We ran r2SCAN+rVV10 on monoclinic Y<sub>2</sub>CeLi<sub>3</sub>Te<sub>6</sub> (C2/m) and found that its volume per atom is 29.2 Å3/atom.
When triclinic Ga<sub>2</sub>ZnAu<sub>8</sub> (P-1) is calculated with r²SCAN, the C<sub>24</sub> is -1.0 GPa, the C<sub>25</sub> is 3.9 GPa, the C<sub>26</sub> is 12.2 GPa, the C<sub>34</sub> is -5.9 GPa, the C<sub>35</sub> is -6.2 GPa and the C<sub>36</sub> is -3.1 GPa.
When ScPSe4 (C2/m) is calculated with r2SCAN+rVV10, the energy above hull (E<sub>hull</sub>) is 0.0 meV per atom, the cohesive energy E<sub>c</sub> is 3.95 eV atom⁻¹ and the density is 4.20 g/cm^3.
We ran r2SCAN shifted to the HSE06 gap on tetragonal Sc<sub>2</sub>O<sub>2</sub>Se (I4/mmm) and found that its static refractive index n(0) is 2.56, its ε<sub>∞</sub> is 6.54, its refractive index n (λ = 589 nm) is 2.74, its birefringence Δn at long wavelengths is 0.292, its optical birefringence at 589 nm is 0.385 and its direct absorption onset at α = 1 μm⁻¹ is 3.09 eV.
We ran r²SCAN on WSb2O6 (Aea2) and found that its pressure coefficient of the band gap dE_g/dP is -154 meV/GPa, its computed hydrostatic deformation potential of the gap (dE_g/dlnV) is 6.55 eV, its computed dE_g^dir/d ln V is 6.49 eV and its bulk modulus (K) is 42.4 GPa.
We ran r2SCAN+rVV10 on rhombohedral PtTe<sub>2</sub> (R-3m) and found that its wavelength at the reflectance minimum is 690 nm and its reflectivity at the dip is 46 %.
When monoclinic Ba<sub>3</sub>P<sub>2</sub>O<sub>8</sub> (P2<sub>1</sub>/c) is calculated with r²SCAN, the bulk modulus is 29 GPa.
We ran r2SCAN+rVV10 on KAs2 (C2/m) and found that its volume per atom is 28.4 Å3/atom.
When cubic AuCo<sub>2</sub>Te<sub>4</sub> (Fd-3m) is calculated with r²SCAN, the Fermi-level DOS projected onto Co 3d orbitals (per eV per Co atom) is 0.31, the Fermi-level DOS projected onto Au 5d orbitals (per eV per Au atom) is 0.12, the Fermi-level DOS projected onto Te 5s orbitals (per eV per Te atom) is 0.005 and the Fermi-level DOS projected onto Te 5p orbitals (per eV per Te atom) is 0.33.
We ran r2SCAN+rVV10 on cubic SnNa<sub>8</sub>Sb<sub>4</sub> (Fd-3m) and found that its mean energy of the filled antimony 5p states measured from the valence band edge is -1.15 eV.
When cubic Cr<sub>4</sub>InAuS<sub>8</sub> (F-43m) is calculated with HSE, the computed E<sub>g</sub>^dir is 0.95 eV and the computed energy gap including spin-orbit interaction is 0.91 eV.
When tetragonal Pu<sub>2</sub>Rb<sub>2</sub>O<sub>5</sub> (P4/mmm) is calculated with r2SCAN+U, the ΔE<sub>f</sub> is -2.76 eV atom⁻¹.
We ran r²SCAN on Al<sub>2</sub>Be<sub>3</sub>Si<sub>6</sub>O<sub>18</sub> beryl and found that its valence-band hole effective mass within the ab plane is 7.2 m₀ and its hole eff. mass (c direction) is 1.1 m₀.
We ran r²SCAN on Nb2Cr3B4 (P21/c) and found that its maximum ρλ over the transport axes is 16.8 ×10⁻¹⁶ Ω m².
When tetragonal NpPrO<sub>2</sub>I<sub>2</sub> (P4mm) is calculated with HSE (remark: 4f levels left out), the computed E<sub>g</sub>^dir is 3.10 eV.
We ran r²SCAN on Ba5MnN5 (C2/m) and found that its pressure coefficient of the band gap dE_g/dP is -10.0 meV/GPa, its computed hydrostatic deformation potential of the gap (dE_g/dlnV) is 0.35 eV, its computed dE_g^dir/d ln V is 0.65 eV, its logarithmic derivative of the magnetic moment with respect to volume is 0.17 and its bulk modulus (K) is 35.2 GPa.
When tetragonal GaNi<sub>9</sub>As<sub>2</sub> (P4/mmm) is calculated with r²SCAN, the width of the hyperbolic region is 0.00 eV and the average interband contribution to Im(ε) in the 800–2500 nm range is 52.
We ran r2SCAN+rVV10 on hexagonal K<sub>2</sub>S<sub>2</sub> (P-62m) and found that its electron effective mass m* is 0.52 m₀.
When V2Pd2Pt (Cmmm) is calculated with r²SCAN, the density of states at the Fermi energy including spin-orbit interaction is 0.80 per eV per atom.
When orthorhombic BiLiOS (Pca2<sub>1</sub>) is calculated with r2SCAN+rVV10, the shortest Li–O bond length is 1.90 Å, the shortest Bi–O bond length is 2.04 Å and the shortest Bi–S bond length is 2.77 Å.
When orthorhombic Sn<sub>2</sub>NaCl<sub>5</sub> (Pnnm) is calculated with r2SCAN+rVV10, the hole eff. mass (c direction) is 0.75 m₀, the m*<sub>h</sub>,b is 2.0 m₀ and the hole mass along the a-axis is 2.2 m₀.
We ran r²SCAN on monoclinic WHgBa<sub>2</sub>O<sub>6</sub> (C2/m) and found that its shortest W–O bond length is 1.92 Å, its shortest Hg–O bond length is 2.34 Å and its shortest Ba–O bond length is 2.68 Å.
We ran r2SCAN+rVV10 on triclinic Pb<sub>2</sub>Se<sub>5</sub> (P1) and found that its C<sub>45</sub> is -3.1 GPa, its C<sub>46</sub> is 2.4 GPa and its C<sub>56</sub> is -0.6 GPa.
We ran HSE on hexagonal In<sub>6</sub>Ca<sub>2</sub>RaO<sub>12</sub> (P-6) and found that its computed band-gap energy is 3.52 eV.